Crystal	Space group	System	lab value	Theory	Remark	Result
BiSb₃Te₆	R3m, #160	ε_[11̄00] = -1%, uniaxial	-	PBE+D3(BJ)	-	energy relative to the unstrained cell 0.513 meV/atom; uniaxial stress, positive in tension -0.523 GPa
NbW₂MoS₈	Pmm2, #25	biaxially strained by +3% in the (010) plane	-	GFN1-xTB (tight binding)	-	volume 17.8 Å³/atom
ordered In₀.₄Ga₀.₂Al₀.₄P	R3m, #160	-	-	GFN1-xTB (tight binding)	-	lowest optical phonon at the zone centre (negative if imaginary) 35.28 cm⁻¹
NbAg7	Im-3m	-	-	MACE-MPA-0 (machine-learned potential)	-	volume 18.5 Å³/atom
SnTiC2	R-3m	at 6 GPa	-	DFT (PBEsol)	-	density of states within about 0.2 eV of the Fermi level 0.205 states/eV per atom; mean Fermi velocity 5.197 10⁵ m/s
SnSe2	Fd-3m	-	SnSe2 (phase not stated): band gap 1.0 eV (indirect, bulk)	HSE06@PBE	-	calculated band gap 0.96 eV
AlNbO₄ (aluminium niobate)	P4̄m2, #115	-	-	DFT (PBE)	without LO-TO splitting	highest zone-center phonon 709 cm-1
GeSi₂O₆	C222, #21	ε_[001] = -0.75%, uniaxial	-	HSE06@PBE	-	calculated band gap 6.57 eV